| Formula | System | Functional | Remark | Change in the conduction-band Schottky barrier with dopant segregation (doped − undoped) [eV] |
|---|---|---|---|---|
| O_i at the NiGe(010)/Ge(001) interface | 1.55×10¹⁴/cm² | HSE06 | another sort of site lies lower; a coarse k-mesh; an idealized interface; the same calculation in r2SCAN failed its lab check | -0.05 |
| Sc in place of Ni at the interface of NiSi(001) on Si(001) | 1.12×10¹⁴ per cm² | r²SCAN | another sort of site lies lower; a nearly equal site gives another shift; an idealized interface; this method failed its lab check | -0.24 |
| Al-doped type-A CoSi2/Si(111) interface (Al on Si site) | 1.95×10¹⁴/cm² | r²SCAN | an idealized interface; this method failed its lab check | -0.07 |